DFT results

- Ti2CrIr2NiGa2 (space group P-4m2): PBEsol+SOC DOS near E$_{F}$ (about ±0.2 eV) 0.555 states/eV per atom, max. atomic spin moment m$_{s}$ 1.407 μB, largest absolute orbital contribution to an atom's magnetic moment 0.032 μB
- Ir$_{3}$Si (space group Fm$\bar{3}$m): r2SCAN+rVV10 DOS near E$_{F}$ (about ±0.2 eV) 1.315 states/eV per atom, average Fermi velocity 2.372 10⁵ m/s
- LaLi$_{3}$Al$_{2}$ (space group P6/mmm): HSE06 DOS near E$_{F}$ (about ±0.2 eV) 0.508 states/eV per atom
- PtIr$_{3}$Al$_{4}$ (space group Im$\bar{3}$m): OFR2 DOS near E$_{F}$ (about ±0.2 eV) 0.533 states/eV per atom